Task: estimate the PBE+D3(BJ) result for MgIn₂Se₄ (I-42d, #122) (remark: without LO-TO splitting).
Answer: top zone-centre optical mode 285 cm^-1